Computed values

When a neutral copper vacancy in PdCu2 (I4/mmm, tetragonal) (27-atom supercell, Pd-rich conditions) is calculated with r²SCAN, the E_form is 0.93 eV.
When a neutral In vacancy (site 1 of 5) in In5GaPSb5 (Cm) (36-atom cell, from the pure elements) is calculated with r²SCAN (remark: doubtful), the E_form is 2.56 eV.
When a (001) slab of MnP-type FeAs (Pnma, orthorhombic) (t_film = 8.9 Å) is calculated with r²SCAN (remark: not the ground state; doubtful: it includes the strain energy of another functional's geometry), the E_surf is 1.00 J/m2.
When Au substituting for Ag in Pt3Ag (P-6m2) (1 in 9) is calculated with HSE, the substitutional energy is 0.12 eV.
When a (101) film of Hf3Si2 (about 8 Å thick, with Zr for the outermost Hf) is calculated with GGA-PBEsol, the mean nearest-neighbour distance is 2.596 angstrom, the out-of-plane distance between the outermost atoms is 7.160 angstrom and the separation between a replacement atom and the closest atom in the rest of the thin film is 2.622 angstrom.
We ran PET-OMat-S (machine-learned potential) on a (110) slab of Mg4RhNi (P4/mmm, tetragonal) (t_film = 4.4 Å) and found that its E_surf is 1.08 J/m2.
When Ti2Cr2GaS8 (Imm2, orthorhombic) is calculated with r²SCAN, the lattice parameter along the a axis is 7.024 angstrom, the cell length b is 7.087 angstrom and the length of lattice vector c is 9.859 angstrom.
When a neutral titanium vacancy (site 3 of 3) in ZrTi5C6 (P-3m1, trigonal) (48-atom cell, chemical potentials of the pure elements) is calculated with GGA-PBEsol (remark: doubtful: the cell's symmetry or starting geometry may have kept it from a lower structure), the E_form is 9.49 eV.
When CsKLi2TiSe4 (P2, monoclinic) is calculated with SCAN (remark: doubtful: it includes the strain energy of another functional's geometry), the formation energy is -1.46 eV/atom.
When selenium-site bromine (site 4 of 4) in AlSe (P6_3mc, hexagonal) (substituted fraction x = 1/24) is calculated with DD-RSH-CAM, the calculated maximum gap around the Fermi energy is 1.139 eV, the net magnetic moment of the simulation cell (spin only) is 1 μ_B and the maximum site-projected spin moment is 0.028 μ_B.
When a neutral magnesium antisite on the aluminum site in Mg3Y3Pt2Al (P31m, trigonal) (periodic cell with 54 atoms) is calculated with HSEsol, the density of electronic states g(E) within roughly 0.4 eV on either side of the Fermi level is 0.590 states/eV per atom.
We ran HSE on a (101) slab of Fe3B2 (P4/mbm, tetragonal) (t_film = 7.5 Å) (remark: doubtful: it includes the strain energy of another functional's geometry) and found that its E_surf is 3.11 J/m2.